Computed values

transition-state theory on r2SCAN+rVV10 run on bare Mo(110) slab, MoO2Cl2 adsorbed on a full inhibitor layer of benzoic acid (bound by PhCOOH → C7H5O2* + ½ H2; 2.0 per nm²), 1.54 nm² surface unit cell (remark: not checked against measurements; with estimated vibrations) finished: activation energy for molecular desorption from the Arrhenius equation at 400 °C = 2.38 eV, log₁₀ of the Arrhenius prefactor for desorption of the intact molecule, in s⁻¹, at 400 °C = 18.2, log10 of the molecular desorption rate constant in s⁻¹ at 250 °C = -4.8, log10 of the molecular desorption rate constant in s⁻¹ at 400 °C = 0.4, log10 of the molecular desorption rate constant in s⁻¹ at 550 °C = 3.6
optB88-vdW//r2SCAN+rVV10 run on bare W(110), bis(ethylbenzene)molybdenum adsorbed on a full inhibitor layer of aniline (bound by aniline → C6H6N* + ½ H2; 2.7 per nm²), 1.48 nm² cell (remark: not checked against measurements; a structure isn't fully relaxed) finished: adsorption energy for molecular (undissociated) adsorption, negative if favourable = -1.17 eV
transition-state theory on optB88-vdW//r2SCAN+rVV10 run on Ru(0001), with a quarter layer of O in hcp hollows (2×2), reaction [C4H9S]* + Ru(EtCp)2 → EtCp* + [C4H9S]Ru(EtCp) (Ru(EtCp)2 = bis(ethylcyclopentadienyl)ruthenium) at a full inhibitor layer of butanethiol (bound by BuSH → C4H9S* + ½ H2; 5.7 per nm²), 1.76 nm² cell, gas at 10 Pa (remark: not checked against measurements; a surface atom is drawn up, over an unknown barrier; from a constrained structure, not a true saddle; the final products' energy is unknown; with estimated vibrations) finished: base-10 logarithm of the per-site net rate in s⁻¹ at 150 °C, assuming no competing reactions = -82.2, base-10 logarithm of the per-site net rate in s⁻¹ at 250 °C, assuming no competing reactions = -66.6, base-10 logarithm of the per-site net rate in s⁻¹ at 350 °C, assuming no competing reactions = -55.9
transition-state theory on optB88-vdW//r2SCAN+rVV10 run on HfO2 (amorphous, bare surface), MoO2Cl2 adsorbed on a full inhibitor layer of aniline (bound by aniline → C6H6N* + H*; 1.7 per nm²), 1.19 nm² slab cell, gas phase at 10 Pa (remark: not checked against measurements; one patch of a glass that a learned potential made; with estimated vibrations) finished: log10 θeq of the intact molecule at 400 °C, neglecting reactions = -2.6
r2SCAN+rVV10 run on Ru(0001) surface covered by disordered RuO2 with 3.8 OH/nm² (Ru native-oxide model), full inhibitor layer of pyridine (bound by pyridine → pyridine*), inhibitor coverage 1.9 nm⁻² (molecules), 1.57 nm² cell (remark: this method missed its lab check on layers' densities and losses; one more molecule would fit; one patch of a glass that a learned potential made) finished: mean ΔE_rxn per molecule = -1.57 eV
transition-state theory on r2SCAN+rVV10 run on bare C54-TiSi2(001), tetrakis(dimethylamido)hafnium adsorbed on a full inhibitor layer of ethanol (bound by EtOH → C2H5O* + H*; 5.1 per nm²), 1.57 nm² cell, gas at 10 Pa (remark: not checked against measurements; the slab has a lower form; with estimated vibrations) finished: log10 θeq of the intact molecule at 250 °C, neglecting reactions = -10.2
r2SCAN+rVV10 run on bare Cu(111) slab, reaction Ru(chd)(CO)3 → Ru(CO)3* + chd* (Ru(chd)(CO)3 = tricarbonyl(1,3-cyclohexadiene)ruthenium) at a full inhibitor layer of aniline (bound by aniline → C6H6N* + ½ H2; 5.4 per nm²), 1.48 nm² surface unit cell (remark: not checked against measurements; a surface atom is drawn up, over an unknown barrier; from a constrained structure, not a true saddle) finished: transition-state energy referenced to the reactants at infinite separation = 3.05 eV, activation barrier from the adsorbed state = 3.51 eV, increase in TS energy caused by the inhibitor, relative to the uninhibited surface, each at its best site = 4.13 eV
r2SCAN+rVV10 run on hydroxylated monoclinic ZrO2(-111), with 4.5 bridging OH per nm², carrying the product of O-H* + MoOF4 → O-MoOF3* + HF, reaction MoOF3* + H2 → MoHF3(OH)*, 1.33 nm² cell (remark: not checked against measurements) finished: transition-state energy referenced to the reactants at infinite separation = 1.28 eV, final-state energy with products adsorbed, relative to reactants at infinite separation = 0.11 eV